Calculated properties

Calculations on the initial uptake of Ge2H6 with no inhibitor on Si(100)-(2×1), with one Cl on each dimer atom versus amorphous SiO2 with 4.1 OH per nm² (precursor at 10 Pa) with transition-state theory on r²SCAN+rVV10 (no better than guessing on published processes) (remark: this method missed its lab check on sticking probabilities; first steps on ideal surfaces, not a film's selectivity; one patch of a glass that a learned potential made; the limits are for a further step that takes 1 s or no time; the slab has a lower form; this approach missed its lab check on selectivity; uptake on Cl-terminated Si may be too low) yield a lower limit of log10 of the uptake rate on Cl-terminated Si over that on SiO2 (400 °C) of -8.0, a lower limit of log10 of the uptake rate on Cl-terminated Si over that on SiO2 (500 °C) of -8.7, a lower limit of log10 of the uptake rate on Cl-terminated Si over that on SiO2 (600 °C) of -9.3, a upper limit of log10 of the uptake rate on Cl-terminated Si over that on SiO2 (400 °C) of -1.0, a upper limit of log10 of the uptake rate on Cl-terminated Si over that on SiO2 (500 °C) of -0.9 and a upper limit of log10 of the uptake rate on Cl-terminated Si over that on SiO2 (600 °C) of -0.8.